Calculated properties

According to r²SCAN with HSE06 band edges, a Rh substitutional on Al in Al8SbAs7 [F-43m] (an ordered alloy, on the 16e site with 3 As + 1 Sb neighbours at a mean 2.49 Å) (remark: less sure for a partly filled d or f shell; a charge may not be stable) has a (2+/+) thermodynamic transition level above the valence band edge of 0.16 eV and a (2+/+) thermodynamic transition level below the conduction band edge of 1.49 eV.